[r²SCAN] MoN6Ti5 (C2/m, No. 12), dilute Sb impurity: heat of solution of Sb = 4.98 eV, heat of solution of Sb at saturation = 4.98 eV, change of volume by one atom of Sb = 8.0 Å³
[r²SCAN] C3GaZr4 (P63/mmc, No. 194), dilute Sb impurity: heat of solution of Sb = -1.92 eV, heat of solution of Sb at saturation = -0.83 eV, change of volume by one atom of Sb = 4.1 Å³
[r²SCAN] Ti2Ge3Si (C2221), dilute Sb solute: heat of solution of Sb = 0.39 eV, heat of solution of Sb at saturation = 0.39 eV, change of volume by one atom of Sb = 10.4 Å³
[r²SCAN] Hf5N4 (R-3m, No. 166), dilute Sb impurity: heat of solution of Sb = 1.21 eV, heat of solution of Sb at saturation = 2.09 eV, change of volume by one atom of Sb = 7.5 Å³
[r²SCAN] Nb2Mo2C3 (C2/m), dilute Sb solute: heat of solution of Sb = 4.33 eV, heat of solution of Sb at saturation = 4.33 eV, change of volume by one atom of Sb = 5.5 Å³
[r²SCAN] NiPdSi2 (Pmc21, No. 26), dilute Sb impurity: heat of solution of Sb = 1.18 eV, heat of solution of Sb at saturation = 1.21 eV, change of volume by one atom of Sb = 10.1 Å³
[r²SCAN] Ti3C (Immm), dilute Sb solute: heat of solution of Sb = 1.32 eV, heat of solution of Sb at saturation = 3.10 eV, change of volume by one atom of Sb = 0.7 Å³
[r²SCAN] CN4Ti8 (P-4m2, No. 115), dilute Sb impurity: heat of solution of Sb = 3.45 eV, heat of solution of Sb at saturation = 4.36 eV, change of volume by one atom of Sb = 8.0 Å³